DFT results

crystal, system, theory, remark, result
oxygen interstitial close to the amorphous SiO₂/amorphous InGaZnO₄ interface, "1.8 Å into the amorphous SiO2 from interface 1, bonded to 2 Si at charge +2, bonded to 2 Si at charge -2", TASK, one site in one model; the same calculation in HSE06 missed its lab check, (0/-2) charge transition level above the VBM of amorphous InGaZnO₄ 1.20 eV
N replacing O near the interface of an amorphous Al₂O₃ layer on amorphous InGaZnO₄, 0.6 Å into the amorphous InGaZnO4 from interface 2, HISS, one site in one model; a metastable level in HSE06; includes a wider rearrangement of the stack; an unsure charge correction; the same calculation in HSE06 missed its lab check, (+3/+2) charge transition level above the VBM of amorphous InGaZnO₄ 2.08 eV; (+2/+1) charge transition level above the VBM of amorphous InGaZnO₄ 1.42 eV
oxygen interstitial close to the amorphous HfO₂/amorphous InGaZnO₄ interface, "3.2 Å into the amorphous HfO2 from interface 2, bonded to 1 Hf + 1 O at charge +2, bonded to 1 Ga + 2 In + 1 Zn at charge -2", hybrid DFT (HSE06), one site in one model; one charge is only metastable; the defect moves or rebonds away from this site; its depth differs with its charge; this method missed its lab check, (0/-1) charge transition level above the VBM of amorphous InGaZnO₄ 2.77 eV; CTL (0/-1) depth below the a-InGaZnO₄ CBM -0.14 eV; (0/-1) charge transition level above the VBM of amorphous HfO₂ 2.26 eV; CTL (0/-1) depth below the a-HfO₂ CBM 3.29 eV